Calculated properties

We ran r²SCAN (VASP) on Mg on Ag's site at the coherent twin boundary on (111) in Ag in Fm-3m (remark: this method missed its lab check) and found that its Δγ per 1% of sites (dilute random solution estimate) is -0.5 mJ/m².
When the Ga_Si substitutional defect near the Si3N4/Al0.25Ga0.75N interface, polar-face model (1.9 Å on the a-Si3N4 side of interface 1, Al0.25Ga0.75N(0001) metal face, site bonded to 4 N atoms) is calculated with HSE06 (remark: one site in one model; shallow levels aren't counted; includes a wider rearrangement of the stack; the defect moves or rebonds away from this site), the energetically favoured charge state with E_F at the top of the Al0.25Ga0.75N valence band is 1 e and the thermodynamically stable charge state at E_F = E_CBM in Al0.25Ga0.75N is -1 e.
When an arsenic interstitial (As_i) in 4H-silicon carbide in P63mc, #186 (4H polytype, defect charge 0, 1 unpaired electron, mean over directions) is calculated with HSE06 (partly with r²SCAN force constants) + T-matrix and Boltzmann transport (remark: the same calculation in r2SCAN missed its lab check; leaves out scattering by the defect's spin or reorientation; from a small supercell, whose images affect the defect strongly), the defect concentration giving Δκ_L/κ_L,0 = −10% at 300 K is 1.2e+18 per cm³ and the defect concentration giving Δκ_L/κ_L,0 = −50% at 300 K is 2.6e+19 per cm³.
When the band of the rock of CH3 bonded to Si (mixed with the antisymmetric Si-C stretch of CH3 bonded to Si; the 2nd highest in wavenumber of 3 such; 2 modes per cell) at the reacting site after the step SiMe3(NMe2) → SiMe3* + NMe2* on adsorbate-free GaAs(110) (1.4 nm² supercell) is calculated with rev-vdW-DF2 (remark: not checked against measurements; the product may have lower forms), the infrared intensity I_⊥ (per cell, field perpendicular to the surface plane) is 1.3 km/mol.
When the band of the Si-O stretch of O bonded to Si and Ta (mixed with the motion of the slab's own bonds; one mode per cell) at the reacting site before the step Ta-O-H* + HfCl4 → Ta-O-HfCl3* + HCl (earlier: TaCl5 binds at O-H and loses Cl as HCl, then H2O replaces the grafted group's Cl with OH, releasing HCl (four times)) on (101) surface of α-cristobalite SiO2 with 4.9 Q³ silanols/nm² (1.6 nm² supercell) is calculated with rev-vdW-DF2, the average bond length for the stretching mode is 1.619 Å.
When the germanium–manganese complex (GeGa–MnGa) in hexagonal gallium nitride (charge +1, spin 2, about C1 symmetry, nucleus: Ga with 4 N at 1.93 to 1.98 Å, 3.18 Å from the atom with the most spin) is calculated with HSE06, the ⁶⁹Ga quadrupole coupling constant is 10.5 MHz, the EFG asymmetry parameter η is 0.88, the integrated spin magnetization in the atom's Voronoi volume is 0.007 electrons, the l = 0 projected spin population in the atom's PAW sphere is 0.004 electrons, the atomic p spin population ρ_p (PAW sphere) is 0.005 electrons and the d-projected spin magnetization within the atom's PAW sphere is -0.001 electrons.
When an O atom (bonded to 2 Si at 1.65 to 1.66 Å with an angle of 139°; 2.6 Å from the defect's centre; 2.9 Å into the amorphous SiO2 from the Si0.5Ge0.5/SiO2 interface at the channel's upper face) at an O vacancy (charge 0; 2.3 Å into the amorphous SiO2 from the Si0.5Ge0.5/SiO2 interface at the channel's upper face) in a stack of HfO2/SiO2 on (001) Si0.5Ge0.5 coherently strained to silicon is calculated with r²SCAN ΔSCF on HSE06 geometries (remark: atoms' shifts narrowly missed their lab check; one small model of the interface; the alloy is an ordered stand-in), the O 1s CLS vs. the average BE in the interior of the defect-free a-SiO2 layer atop the channel is -0.41 eV.
When an O atom (bonded to 3 Ga; 2.83 Å from the defect) at an O vacancy holding one H (charge +1; as H on metal; the missing O was bonded to 3 Ga; nearest metals Ga at 1.9 Å, Ga at 2.0 Å, Ga at 2.1 Å, Ga at 3.0 Å and Ga at 3.5 Å) in gallium zinc oxide (amorphous, 5 Ga per 1 Zn) is calculated with LAK on r²SCAN geometries (remark: such values missed their lab check; a learned potential made the glass), the NQCC C_Q for ¹⁷O is 4.37 MHz.
We ran RPBE//r²SCAN+rVV10 on the reaction GeCl4(g) → GeCl3* + Cl* (dissociative adsorption) at the two atoms of one dimer (bare Ge and bare Ge) on otherwise H-passivated Ge(001)-2×1 surface (surface cell area 2.56 nm²) (remark: r2SCAN+rVV10 missed its lab check on barriers) and found that its activation energy with respect to the adsorbed reactant is 0.17 eV, its transition-state energy relative to the separated reactants is 0.46 eV, its reverse barrier is 1.80 eV and its energetic span of the reaction path (largest rise from any state to a later one) is 0.46 eV.
We ran transition-state theory on r²SCAN+rVV10 on the reaction Si-C + HBr → Si-Br + H-C of one molecule with one Si-C bond in non-crystalline silicon oxycarbide containing 9 atom % C but no H (simulation cell Si42C10O64) (at a representative 1.85 Å Si–C bond, with the attacked Si coordinated by 3 O and 1 C, and the leaving C by 4 Si at 106°, 114° and 122° to that bond) (remark: not checked against measurements; the glass is a bond-switching model; the highest of 3 saddles; rough, as the saddle's unstable mode wasn't resolved; a higher saddle may lie on the way; the search may have missed a lower form; no tunnelling or back reaction) and found that its log10 of the attempt frequency in s⁻¹ at 900 °C, including the zero-point energy factor is 10.7.
When an O atom (bonded to 1 In and 3 Zn; 3.96 Å from the defect) at interstitial H (charge +1; as a hydroxyl; nearest metals Zn at 2.4 Å, Zn at 2.4 Å, Zn at 2.6 Å, Zn at 2.6 Å and In at 2.7 Å) in indium zinc oxide (amorphous, 1 In per 5 Zn) is calculated with r2SCAN (remark: not checked against measurements; a learned potential made the glass; without the cell's charged background, about 0.2 eV higher per unit of positive charge; with the core hole its sign may differ), the ΔE_B(O 1s, initial state) with respect to the pristine-film O average is 0.28 eV and the defect-induced initial-state shift in the O 1s binding energy of the same atom is 0.19 eV.
We ran PBE0-D3(BJ)/SMD//B3LYP-D4 on Si-Ge bond breaking by H3PO4(aq) in SiGe modeled as a Si(GeH3)(OH)2-GeH3 cluster (with 3 extra explicit water molecules and 1 M etchant, via an associative route) (remark: this method missed its lab check) and found that its free energy of intermediate 1 (adduct) at 25 °C with respect to the separated reactants is 50.8 kJ/mol.
We ran G0W0@ωB97X-D3(BJ)//ωB97X-D3(BJ) on gaseous Si(iPr)Cl2 (name: dichloro(isopropyl)silicon) (remark: not checked against measurements) and found that its vertical ionization energy from occupied level 7 (counted from the HOMO, degenerate levels as one) is 12.6 eV, its vertical ionization energy from occupied level 8 (counted from the HOMO, degenerate levels as one) is 12.7 eV, its vertical ionization energy from occupied level 9 (counted from the HOMO, degenerate levels as one) is 12.9 eV, its vertical ionization energy from occupied level 10 (counted from the HOMO, degenerate levels as one) is 13.1 eV, its vertical ionization energy from occupied level 11 (counted from the HOMO, degenerate levels as one) is 14.0 eV and its vertical ionization energy from occupied level 12 (counted from the HOMO, degenerate levels as one) is 14.1 eV.
We ran rev-vdW-DF2//r²SCAN+rVV10 on SiMe3(NMe2) adsorbed on amorphous Si3N4 with 4.3 F and 4.3 NH per nm² (coverage 0.86 per nm², intact) (remark: not checked against measurements; one small patch, and a learned potential made the glass; the surface is metastable, as it has a lower form) and found that its adsorption energy (negative if bound) is -0.70 eV.
We ran r2SCAN on Y on La's site next to interstitial O in hexagonal La2O3 in P-3m1 (charge 0, on the O site with 6 La at 2.73 Å, atom: Y with 7 O at 2.21 to 3.06 Å, part of the defect) and found that its ground-state Bader charge of Y is 2.19 e.
We ran r²SCAN ΔSCF on r²SCAN+rVV10 geometries on a C atom (bonded to 2 O and C, and to Ta of the surface) of intact adsorbed acetic acid on clean Ta(110) surface (surface concentration Γ = 0.81 nm⁻²) (remark: not checked against measurements; at best metastable, as a reacted form is lower) and found that its C 1s binding energy shift with respect to C bound to 2 O and another C in gaseous AcOH (adsorbate-free surface's work function added) is -3.25 eV, its C 1s core-level shift in the initial-state approximation (referenced to C bonded to 2 O and C in gas-phase AcOH, with the pre-adsorption work function added) is 0.85 eV and its core-hole relaxation part of the work-function-corrected ΔE_B(C 1s) w.r.t. C attached to 2 O and C in gas-phase AcOH (adsorbate-free surface's φ added) is -4.10 eV.
We ran r²SCAN+rVV10//rev-vdW-DF2 on C2H5 adsorbed on the Rh(111) surface with 1.9 preadsorbed Cp ligands per nm² (1.57 nm² surface supercell) (remark: the same calculation in rev-vdW-DF2 missed its lab check on clean surfaces; the slab's lower magnetic state isn't used) and found that its formation energy (reference species: CH4(g), H2(g)) is 1.00 eV.
We ran HSE06 on P on Si's site next to Ti on Hf's site in HfSiO4 in I41/amd (charge -2, spin 1/2, about C1 symmetry, nucleus: O with 1 Si at 1.62 Å, 1 Ti at 2.05 Å and 1 Hf at 2.21 Å, 2.05 Å from the atom with the most spin) and found that its a_iso(¹⁷O) is 6.05 MHz, its ¹⁷O anisotropic hfi parameter (A∥ − a)/2 is -1.28 MHz, its integrated spin magnetization in the atom's Voronoi volume is 0.015 electrons, its l = 0 projected spin population in the atom's PAW sphere is -0.001 electrons and its atomic p spin population ρ_p (PAW sphere) is -0.001 electrons.
When a Si atom (bonded to 2 Cl, and to 2 Si and 2 Ti of the surface) of intact adsorbed SiCl2 on bare (001) surface of C54-TiSi2 (surface concentration Γ = 0.64 nm⁻²) is calculated with PBEsol ΔSCF on r²SCAN+rVV10 geometries (remark: its lab check passed, but had no case like this; the thin slab distorts; the surface is metastable, as it has a lower form; at best metastable, as a reacted form is lower), the Si 2p3/2 core-level binding energy relative to E_F (calibrated against one experimental peak) is 100.53 eV and the XPS chemical shift of Si 2p3/2 from the substrate component is 1.37 eV.
When the yttrium–hydrogen complex (Y_Zr–H_i) in HZO in Pc, #7 (polar orthorhombic phase, Hf and Zr in alternate (001) planes, charge +1, spin 1/2, about C1 symmetry, nucleus: O with 2 Hf at 2.06 to 2.33 Å, 1 Zr at 2.20 Å and 1 O at 2.34 Å, 2.34 Å from the atom with the most spin) is calculated with PBEsol on HSE06 geometries (remark: a lower, rearranged state exists), the a_iso(¹⁷O) is -26.0 MHz, the ¹⁷O anisotropic hfi parameter (A∥ − a)/2 is -49.6 MHz, the ¹⁷O NQCC is -4.62 MHz and the integrated spin magnetization in the atom's Voronoi volume is 0.323 electrons.
We ran HSE06 on r²SCAN geometries on an In atom (bonded to 5 O at 2.05 to 2.22 Å) in amorphous In-Zn oxide (In:Zn = 5:1) (defect-free, quenched sample 7) (remark: such values missed their lab check, which had only other elements; a learned potential made the glass) and found that its nuclear quadrupole interaction constant C_Q(¹¹⁵In) is -225 MHz.
When ZnTe in F-43m (in tension along [110], other stresses relaxed) is calculated with RPBE (remark: the same calculation in r2SCAN missed its lab check), the ideal tensile strength (ITS, first local maximum in true stress) is 6.02 GPa.
We ran HSE06 on Al adatom, S side, on free-standing monolayer Janus 2H-MoSSe (remark: such sites, shapes and spins missed their lab check) and found that its net magnetic moment from spin at q = +1 is 0.0 μB, its minimum Al–S distance for defect charge +1 is 2.65 Å, its z(Al) − z(outer atomic plane), charge state q = +1 is 1.87 Å, its net atomic charge of Al from Bader analysis, charge state +1 is 0.97 e, its net magnetic moment from spin at q = 0 is 1 μB and its minimum Al–S distance for defect charge 0 is 2.54 Å.
We ran r²SCAN ΔSCF on r²SCAN+rVV10 geometries on an N atom (in C8H24N4Ta; bonded to 2 C and Ta; one of 3 alike) of the adsorbed product of the step O-H* + Ta(NMe2)5 → O-Ta(NMe2)4* + HNMe2 on amorphous HfO2 with 6.7 OH per nm² (coverage 0.84 per nm²) (remark: not checked against measurements; one small patch, and a learned potential made the glass; the product may have lower forms) and found that its N 1s core-level shift referenced to N with 2 C neighbours and one Ta neighbour in Ta(NMe2)5 vapour, averaged over 5 such atoms is -0.14 eV, its initial-state part of the N 1s shift relative to N bonded to 2 C and Ta in gaseous Ta(NMe2)5, a mean over 5 such atoms is 0.73 eV and its final-state (screening) part of the N 1s shift relative to N bonded to 2 C and Ta in gaseous Ta(NMe2)5, a mean over 5 such atoms is -0.87 eV.